{"compound": "BF₅Ni(110) surface", "space_group": "#15", "system": "outermost layer F, subsurface B, F and F", "method": "r²SCAN+U", "sphere-integrated magnetic moment of the topmost nickel atoms [μ_B]": 1.73}
{"compound": "monoclinic ZrO2", "space_group": "P21/c", "system": "Ca on Zr's site next to Sr on Zr's site", "method": "DFT-HSE06", "remark": "the host may rearrange around Ca_Zr–Sr_Zr(0); the host may rearrange around Ca_Zr–Sr_Zr(-2)", "(0/2-) CTL above the VBM [eV]": 1.40, "(0/2-) CTL below the CBM [eV]": 3.81}
{"compound": "As₃Cr₄(201̄) surface", "space_group": "#8", "system": "outermost layer Cr, subsurface CrAs", "method": "DFT-r2SCAN", "electron work function [eV]": 3.90}
{"compound": "ordered Mg₀.₅Zn₀.₅Se", "space_group": "#160", "system": "magnesium vacancy", "method": "r²SCAN+rVV10 with HSE06 band edges", "PL band width W(300 K) for electron capture by the -1 state [eV]": 0.37}
{"compound": "antifluorite magnesium stannide", "space_group": "#225", "system": "antimony on the tin site", "method": "DFT-HSE06", "(1+/0) CTL above the VBM [eV]": 0.20, "(1+/0) CTL below the CBM [eV]": 0.00}
{"compound": "CoPTi(100) surface", "space_group": "#62", "system": "outermost layer Ti, subsurface Co", "method": "DFT-r2SCAN", "electron work function [eV]": 2.93}
{"compound": "Ge3SeS2", "space_group": "P21/m", "system": "interstitial H", "method": "DD-RSH-CAM", "(1+/1-) CTL above the VBM [eV]": 0.49, "(1+/1-) CTL below the CBM [eV]": 0.36}
{"compound": "cristobalite-type germanium dioxide(100) surface", "space_group": "#92", "system": "outermost layer GeO, subsurface O, from the bulk band edges", "method": "DFT-r2SCAN", "ionisation energy [eV]": 9.05}
{"compound": "C15 CaPd₂(100) surface", "space_group": "#227", "system": "outermost layer Ca, subsurface 2 Pd", "method": "DFT-r2SCAN", "electron work function [eV]": 2.80}
{"compound": "farringtonite magnesium phosphate(011) surface", "system": "outermost layer O, subsurface Mg, O, P and O", "method": "DFT-r2SCAN", "surface energy per unit area [J m⁻²]": 0.77}
{"compound": "Sr4RhTaO8", "space_group": "Cmmm", "system": "Rh vacancy", "method": "r²SCAN with HSE06 band edges", "remark": "further charges may be stable", "unpaired electron count at charge -2": 1, "unpaired electron count at charge -3": 0.00}
{"compound": "barium bromosilicate (Ba₅SiO₄Br₆)", "space_group": "#15", "system": "(110) surface, outermost layer half a layer of Br, subsurface Br and Ba", "method": "r²SCAN+rVV10", "energy of filled surface states above the top of the valence band [eV]": 0.17, "depth of empty surface states below the conduction band minimum [eV]": 0.45, "isotropic part of the surface stress tensor (positive for tension) [N/m]": 0.5}
{"compound": "LT-zirconium molybdate", "method": "DFT-r2SCAN", "formation energy [eV/atom]": -2.53}
{"compound": "SrCa8As6", "space_group": "R-3", "system": "Ca vacancy, site 6c at 0 0 0.33, in the growth that favours it most", "method": "r²SCAN+rVV10 with HSE06 band edges", "midgap formation energy [eV]": 0.99}
{"compound": "YRu2RhB2", "space_group": "Cmmm", "system": "(010) surface, ending in YRh over B and, on the other side, ending in B over 2 Ru", "method": "DFT-r2SCAN", "averaged surface energy E_surf [J m⁻²]": 2.21, "tensile surface stress averaged over both faces and all in-plane directions [N/m]": 0.7}
{"compound": "Al₃Ca₈(010) surface", "space_group": "#2", "system": "outermost layer half a layer of Ca₂Al, subsurface Ca", "method": "DFT-r2SCAN", "electron work function [eV]": 2.98}